Calculated properties

gas-phase reaction As(nPr)3 → AsH(nPr)2 + propene / transition-state theory on ωB97M(2)//PBE0-D3(BJ) (remark: not checked against measurements) / log10 of the high-pressure-limit unimolecular rate constant k∞ in s⁻¹ at 200 °C -17.1 / log10 of the high-pressure-limit unimolecular rate constant k∞ in s⁻¹ at 300 °C -11.6 / log10 of the high-pressure-limit unimolecular rate constant k∞ in s⁻¹ at 400 °C -7.8
MoOCl3 (P21/c) / RPBE//rev-vdW-DF2 (remark: not checked against measurements; has imaginary modes; open d shells are described poorly without a U) / enthalpy of formation (from solid Mo and O₂ gas and Cl₂ gas) -1.11 eV per atom
aqueous cleavage of the Si-O bond of Si(C2H5)(OH)2-OSiH3 (a cluster model of a low-k film or a silane's monolayer) by H3PO4, 3 added explicit waters, c(etchant) = 1 mol/L, associative path instead of the lowest path located / LC-ωPBE-D3(BJ)/SMD//B3LYP-D4 (remark: this method missed its lab check) / Gibbs free energy barrier at 25 °C (largest rise from the reactants or any preceding minimum) 83.7 kJ/mol
amorphous phase of In-Ga-Zn-O with 4:2:3 cation stoichiometry, O atom (bonded to 1 In, 1 Ga and 1 Zn at 1.83 to 2.12 Å), quenched structure 3, no defects / LAK on r²SCAN geometries (remark: such values missed their lab check; a learned potential made the glass) / ¹⁷O C_Q 4.16 MHz
SiBr4 on fluorinated monoclinic HfO2(-111) with 18.3 F/nm², adsorbed without dissociation, 0.76/nm² / RPBE-D3//r²SCAN+rVV10 (remark: not checked against measurements; the surface is metastable, as it has a lower form) / ΔE_ads (negative means binding) -0.44 eV
amorphous phase of In-Ga-Zn-O with 10:1:1 cation stoichiometry, In atom (neighbours O at 2.04, 2.05, 2.09 and 2.24 Å; nearest metal Zn at 2.98 Å; 2.43 Å from the defect) at an O vacancy (charge +1; the missing O was bonded to 4 In; nearest metals In at 2.2 Å, In at 2.3 Å, In at 2.4 Å and In at 2.7 Å) / DFT-r2SCAN (remark: not checked against measurements; a learned potential made the glass; it may ionize in a larger cell; this method's Ga and In couplings were 30 to 70% too small in two measured radicals; the isotropic part lacks core polarization; this form is never the stable one in HSE06) / Fermi contact term for ¹¹⁵In 249 MHz / ¹¹⁵In hyperfine interaction along the principal axis of weakest coupling 247 MHz / ¹¹⁵In A-tensor principal value (middle by absolute value) 249 MHz / largest-magnitude principal value of the ¹¹⁵In hyperfine tensor 251 MHz
MoF6 adsorbed on C2H5-precovered Mo(110) with 3.6 C2H5 per nm², in-plane cell area 1.12 nm² / RPBE//rev-vdW-DF2 (remark: the same calculation in rev-vdW-DF2 missed its lab check on clean surfaces; the layer rearranges into a higher form than its reference, and a lower one may exist; it binds differently on the clean surface) / adsorption energy difference from the bare surface (positive if weaker) 0.42 eV
atomic N adsorbed on Ni/Si-terminated NiSi(010) (axes b < a < c) / rev-vdW-DF2 (remark: this method missed its lab check) / formation energy relative to NH3(g) and H2(g) -0.20 eV
AlCl3 on beta-Si3N4 (10-10) having 4.5 NH2/nm² plus 4.5 NH/nm², adsorbed without dissociation, 0.76/nm² / r²SCAN+rVV10 / surface preparation energy (distortion to the adsorption geometry) 1.39 eV / E_def(adsorbate) 1.93 eV / adsorbate-surface interaction energy relative to the deformed fragments -6.01 eV / adsorption energy contribution from nonlocal vdW correlation -0.39 eV / adsorption ΔZPE 0.03 eV / highest harmonic wavenumber of the adsorbate 496 cm^-1
reaction cyclo[C(CF3)CHC(CF3)OSiHO]* → SiHOC(CF3)(CHC(CF3)(O))* on Cu(111) / harmonic transition-state theory on RPBE//rev-vdW-DF2 / log10(k1/s⁻¹), forward step, T = 200 °C -0.1 / log10(k1/s⁻¹), forward step, T = 300 °C 2.2 / log10(k1/s⁻¹), forward step, T = 400 °C 3.8 / lg(k_rev/s⁻¹) at 300 °C 12.5
Si(100)-(2×1), with one H on each dimer atom, etch step (*Si)SiF3 + HF(g) → *SiH + SiF4(g) (HF breaking the last Si-Si back bond; once the site has reacted with 2 HF), 1.18 nm² cell / r²SCAN+rVV10 (remark: this method missed its lab check on barriers) / E(TS) − E(adsorbed state) 1.45 eV / apparent activation barrier relative to the separated reactants 1.18 eV / transition-state energy relative to the adsorbed products 2.96 eV / overall activation energy with desorption included, taken as the largest climb from any state to a later one 1.45 eV
BPSG (Si28B6P4O75 model, Si:B:P = 14:3:2), one N2 molecule, at one cell's bottleneck, in a ring of 5 Si, 1 B, 1 P and 7 O atoms, centred 2.26 Å from the nearest atom of the undisturbed glass, closest contact N to B 2.54 Å / r²SCAN on r²SCAN+rVV10 geometries (remark: not checked against measurements; the glass is a bond-switching model) / permeation barrier (highest point on the lowest-barrier path through the glass, relative to the free gas) 0.96 eV / diffusion activation energy ED (maximum along the most favourable pathway through the glass, measured from the most stable site) 0.96 eV
dissociation of adsorbed OH into adsorbed H and O on Si-terminated hexagonal MoSi2(10-11) / harmonic transition-state theory on optB88-vdW//rev-vdW-DF2 (remark: the same calculation in rev-vdW-DF2 missed its lab check on barriers) / log10(k1/s⁻¹), forward step, T = 200 °C 5.4 / log10(k1/s⁻¹), forward step, T = 300 °C 6.8 / log10(k1/s⁻¹), forward step, T = 400 °C 7.7 / log10 of the reverse rate coefficient in s⁻¹ per surface site at 300 °C, for unit coverages of the reacting species 3.3
YAG (Al5Y3O12) (Ia-3d), W_Y defect, μi = μi(pure element) for every species / DFT-HSE06 (remark: a hybrid suits this metal reservoir poorly; not checked against measurements) / ΔHf (EF = E_VBM + Eg/2) 6.90 eV / defect charge state q (EF at midgap) 1 e / formation energy at the VBM for charge state +3 -0.70 eV / formation energy at the VBM for charge state +2 0.77 eV / formation energy at the VBM for charge state +1 3.75 eV / formation energy at the VBM for charge state 0 8.44 eV
interstitial O in a Ti3AlC(001)/m-HfO2(001)/Ti3AlC(001) stack, N = 7.5×10¹³ cm⁻², 2.1 Å from the electrode's outermost plane at interface 2 / DFT-r2SCAN (remark: one site in one model; includes a wider rearrangement of the stack; far spins add noise; not checked against measurements) / ΔEf at the gate-electrode Fermi level, O2 molecules as reference -5.39 eV
5-layer stack of WSe2 in AbA BcB CbC BcB CaC stacking, stacking sequence read from the bottom up, capital letters denote anions / rev-vdW-DF2 with spin-orbit coupling (remark: not checked against measurements) / calculated energy gap 0.93 eV